cubic strontium zinc tungstate (Sr$_2$ZnWO$_6$) (Fm-3m, cubic), CB electrons / r2SCAN + SOC / thermoelectric power (TEP) at 900 K with doping of 1e+18 per cubic centimetre: -837 uV/K / thermoelectric power (TEP) at 900 K with doping of 1e+19 per cubic centimetre: -638 uV/K / thermoelectric power (TEP) at 900 K with doping of 1e+20 per cubic centimetre: -440 uV/K / thermoelectric power (TEP) at 900 K with doping of 1e+21 per cubic centimetre: -242 uV/K